DFT results

When a Fᵢ center in monoclinic HfO₂ [P2₁/c] (charge -1, C1 symmetry, atom: the defect's F, with 3 Hf and 6 O as neighbours) is calculated with HSE06 at r2SCAN's lattice, the highest local vibrational mode (LVM) frequency with only this atom allowed to move is 473 cm-1.
We ran r2SCAN on a B_{Si} center in β-Si₃N₄ (charge 0, Cs symmetry, atom: the defect's B, with 4 N as neighbours) and found that its highest local vibrational mode (LVM) frequency with only this atom allowed to move is 759 cm-1, its Einstein-oscillator wavenumber ν̃_E for one atom vibrating along its second-stiffest axis in an otherwise rigid lattice is 747 cm-1 and its lowest principal Einstein frequency of the atom with the rest of the lattice held fixed is 501 cm-1.
When Cl on C's site next to vanadium (V, which isn't a vacancy) on Si's site in 4H-SiC [P63mc] (4H polytype, charge -1, Cs symmetry, atom: the defect's Cl, with 3 Si and 1 V as neighbours) is calculated with HSE06 at r2SCAN's lattice, the highest local vibrational mode (LVM) frequency with only this atom allowed to move is 309 cm-1.
When S on Si's site next to Sb on Si's site in diamond cubic Si [Fd-3m] (charge 0, C3v symmetry, atom: the defect's S, with 3 Si as neighbours) is calculated with r2SCAN (remark: a nearby empty level may soften the modes too much), the highest local vibrational mode (LVM) frequency with only this atom allowed to move is 271 cm-1, the Einstein-oscillator wavenumber ν̃_E for one atom vibrating along its second-stiffest axis in an otherwise rigid lattice is 267 cm-1, the lowest principal Einstein frequency of the atom with the rest of the lattice held fixed is 182 cm-1 and the highest Einstein-mode wavenumber (one atom free, all others fixed, 64-site cell) is 260 cm-1.
When a P_{O} center in quartz (SiO₂) [P3₂21] (charge -1, C1 symmetry, atom: the defect's P, with 2 Si as neighbours) is calculated with RPBE at r2SCAN's lattice, the highest local vibrational mode (LVM) frequency with only this atom allowed to move is 485 cm-1.